{"compound": "Ti3Co2NiSiGe2", "space_group": "Pm", "method": "PBE", "average distance from Si to its 9 nearest neighbors [Å]": 2.497, "average distance from Ge to its 9 nearest neighbors [Å]": 2.527}